monoclinic BiScO3 (bismuth scandium oxide) (P21/c, #14) / r2SCAN / Bi 6s electron count per atom (filled states): 1.7 / occupied Bi 6s band centre relative to the VBM: -8.05 eV / Bi 6p electron count per atom (filled states): 1.4 / occupied Bi 6p band centre relative to the VBM: -3.32 eV / Sc 3d electron count per atom (filled states): 1.2 / occupied Sc 3d band centre relative to the VBM: -2.53 eV
triclinic C10H10BrNS (P-1, #2) / r2SCAN+rVV10 / C 2p electron count per atom (filled states): 2.8 / occupied C 2p band centre relative to the VBM: -5.09 eV / H 1s electron count per atom (filled states): 0.7 / occupied H 1s band centre relative to the VBM: -5.93 eV / N 2p electron count per atom (filled states): 2.9 / occupied N 2p band centre relative to the VBM: -6.71 eV
orthorhombic La-Rh-Ga compound La3RhGa2 (Pnma, #62) / r2SCAN / Ga 4s electron count per atom (filled states): 1.2 / normalized first moment of the occupied Ga 4s projected density of states about EF: -5.95 eV / Ga 4p electron count per atom (filled states): 2.1 / normalized first moment of the occupied Ga 4p projected density of states about EF: -1.35 eV
orthorhombic Mg-Zr-In-Al compound MgZrInAl (Pmmm, #47) / r2SCAN / Zr 4d electron count per atom (filled states): 3.5 / normalized first moment of the occupied Zr 4d projected density of states about EF: -1.98 eV / In 5s electron count per atom (filled states): 1.2 / normalized first moment of the occupied In 5s projected density of states about EF: -6.44 eV / In 5p electron count per atom (filled states): 2.5 / normalized first moment of the occupied In 5p projected density of states about EF: -3.22 eV
tetragonal W-Pt-Ga compound WPt6Ga (P4/mmm, #123) / r2SCAN / W 5d electron count per atom (filled states): 4.7 / normalized first moment of the occupied W 5d projected density of states about EF: -4.22 eV / Pt 5d electron count per atom (filled states): 8.9 / normalized first moment of the occupied Pt 5d projected density of states about EF: -4.12 eV / Ga 4s electron count per atom (filled states): 1.3 / normalized first moment of the occupied Ga 4s projected density of states about EF: -7.53 eV
cubic Rb2LiYbF6 (rubidium lithium ytterbium fluoride) (Fm-3m, #225) / r2SCAN / F 2p electron count per atom (filled states): 5.7 / occupied F 2p band centre relative to the VBM: -2.84 eV
cubic Ni-Cu-Ga-Al compound NiCuGaAl (F-43m, #216) / r2SCAN / Ga 4p electron count per atom (filled states): 2.6 / normalized first moment of the occupied Ga 4p projected density of states about EF: -4.68 eV / Al 3p electron count per atom (filled states): 2.4 / normalized first moment of the occupied Al 3p projected density of states about EF: -4.89 eV
orthorhombic Sr2Ca5Sn3N2 (strontium calcium tin nitride) (Cmmm, #65) / r2SCAN / Sn 5s electron count per atom (filled states): 1.7 / normalized first moment of the occupied Sn 5s projected density of states about EF: -6.90 eV / Sn 5p electron count per atom (filled states): 3.8 / normalized first moment of the occupied Sn 5p projected density of states about EF: -1.54 eV / N 2p electron count per atom (filled states): 4.9 / normalized first moment of the occupied N 2p projected density of states about EF: -1.83 eV
Ca2PdSb2 (C2/m) / r2SCAN+rVV10 / Pd 4d electron count per atom (filled states): 9.5 / normalized first moment of the occupied Pd 4d projected density of states about EF: -3.29 eV / Sb 5s electron count per atom (filled states): 1.7 / normalized first moment of the occupied Sb 5s projected density of states about EF: -9.68 eV / Sb 5p electron count per atom (filled states): 4.2 / normalized first moment of the occupied Sb 5p projected density of states about EF: -2.88 eV
triclinic Mg2Ta2O7 (magnesium tantalum oxide) (P-1, #2) / r2SCAN / Ta 5d electron count per atom (filled states): 2.3 / occupied Ta 5d band centre relative to the VBM: -3.39 eV / O 2p electron count per atom (filled states): 5.1 / occupied O 2p band centre relative to the VBM: -1.98 eV
cubic Lu4Ru7Ge6 (lutetium ruthenium germanide) (Im-3m, #229) / r2SCAN / Lu 5d electron count per atom (filled states): 2.2 / normalized first moment of the occupied Lu 5d projected density of states about EF: -2.96 eV / Lu 4f electron count per atom (filled states): 14 / normalized first moment of the occupied Lu 4f projected density of states about EF: -4.24 eV / Ru 4d electron count per atom (filled states): 7.4 / normalized first moment of the occupied Ru 4d projected density of states about EF: -2.11 eV
Li2VTeO6 (Pnn2) / r2SCAN / O 2p electron count per atom (filled states): 5.0 / occupied O 2p band centre relative to the VBM: -3.96 eV
tetragonal LaRhPdSnAs (P4/nmm, #129) / r2SCAN / Pd 4d electron count per atom (filled states): 9.3 / normalized first moment of the occupied Pd 4d projected density of states about EF: -3.16 eV / Sn 5s electron count per atom (filled states): 1.4 / normalized first moment of the occupied Sn 5s projected density of states about EF: -7.73 eV / Sn 5p electron count per atom (filled states): 2.7 / normalized first moment of the occupied Sn 5p projected density of states about EF: -2.75 eV
orthorhombic Ca-Pd-Ag compound Ca3Pd2Ag (Cmmm, #65) / r2SCAN / Pd 4d electron count per atom (filled states): 9.7 / normalized first moment of the occupied Pd 4d projected density of states about EF: -2.76 eV / Ag 4d electron count per atom (filled states): 9.9 / normalized first moment of the occupied Ag 4d projected density of states about EF: -5.19 eV
Ni6GeSi (P4/mmm) / r2SCAN / Ni 3d electron count per atom (filled states): 8.9 / normalized first moment of the occupied Ni 3d projected density of states about EF: -2.08 eV / Ge 4s electron count per atom (filled states): 1.5 / normalized first moment of the occupied Ge 4s projected density of states about EF: -10.17 eV / Ge 4p electron count per atom (filled states): 3.2 / normalized first moment of the occupied Ge 4p projected density of states about EF: -4.92 eV
Cr2SnGeO8 (C2/m) / r2SCAN+U / Cr 3d electron count per atom (filled states): 3.9 / occupied Cr 3d band centre relative to the VBM: -3.24 eV / Sn 5s electron count per atom (filled states): 0.6 / occupied Sn 5s band centre relative to the VBM: -7.24 eV / Sn 5p electron count per atom (filled states): 0.8 / occupied Sn 5p band centre relative to the VBM: -4.80 eV
monoclinic InTaVO6 (indium tantalum vanadium oxide) (C2/c, #15) / r2SCAN+U / In 5s electron count per atom (filled states): 0.5 / occupied In 5s band centre relative to the VBM: -6.40 eV / In 5p electron count per atom (filled states): 0.7 / occupied In 5p band centre relative to the VBM: -4.98 eV / Ta 5d electron count per atom (filled states): 2.3 / occupied Ta 5d band centre relative to the VBM: -4.94 eV
La5Pd5Pt2 (C2/m) / r2SCAN / Pt 5d electron count per atom (filled states): 9.0 / normalized first moment of the occupied Pt 5d projected density of states about EF: -3.34 eV
YSc6Hf2 (P-6m2) / r2SCAN / Y 4d electron count per atom (filled states): 2.3 / normalized first moment of the occupied Y 4d projected density of states about EF: -1.19 eV / Sc 3d electron count per atom (filled states): 1.8 / normalized first moment of the occupied Sc 3d projected density of states about EF: -0.94 eV / Hf 5d electron count per atom (filled states): 3.1 / normalized first moment of the occupied Hf 5d projected density of states about EF: -1.25 eV
monoclinic CaC2 (calcium carbide) (C2/m, #12) / r2SCAN / C 2p electron count per atom (filled states): 3.3 / occupied C 2p band centre relative to the VBM: -2.08 eV
tetragonal VCr2PtN (vanadium chromium platinum nitride) (P4/mmm, #123) / r2SCAN / V 3d electron count per atom (filled states): 3.7 / normalized first moment of the occupied V 3d projected density of states about EF: -2.34 eV / Cr 3d electron count per atom (filled states): 4.8 / normalized first moment of the occupied Cr 3d projected density of states about EF: -2.49 eV / Pt 5d electron count per atom (filled states): 8.9 / normalized first moment of the occupied Pt 5d projected density of states about EF: -3.89 eV
monoclinic Y-Pd-Ga compound Y3Pd3Ga (C2/m, #12) / r2SCAN / Ga 4p electron count per atom (filled states): 2.3 / normalized first moment of the occupied Ga 4p projected density of states about EF: -2.67 eV
NbFeNi14 (P4/mmm) / r2SCAN / Nb 4d electron count per atom (filled states): 4.5 / normalized first moment of the occupied Nb 4d projected density of states about EF: -3.62 eV / Fe 3d electron count per atom (filled states): 6.5 / normalized first moment of the occupied Fe 3d projected density of states about EF: -3.76 eV / Ni 3d electron count per atom (filled states): 8.8 / normalized first moment of the occupied Ni 3d projected density of states about EF: -2.27 eV
monoclinic KCrUO6 (potassium chromium uranium oxide) (P21/c, #14) / r2SCAN+U / K 3p electron count per atom (filled states): 6.0 / occupied K 3p band centre relative to the VBM: -11.93 eV / Cr 3d electron count per atom (filled states): 3.9 / occupied Cr 3d band centre relative to the VBM: -4.02 eV / U 6d electron count per atom (filled states): 1.7 / occupied U 6d band centre relative to the VBM: -3.85 eV